## amorphous SiO2 with 4.1 OH per nm², reaction O-H* + O-SiMe(OMe)2* → (O)2SiMe(OMe)* + MeOH (later ligand exchange; following O-H* + SiMe(OMe)3 → O-SiMe(OMe)2* + MeOH; the grafted Si is bonded to one O of the surface), 1.45 nm² cell
HSE06-D3(BJ)//r²SCAN+rVV10 with a ωB97M-V cluster correction results
remark: r2SCAN+rVV10 missed its lab check on barriers; one patch of a glass that a learned potential made
barrier height ΔE‡: 1.39 eV
reverse activation barrier Ea,r with respect to the adsorbed products: 1.03 eV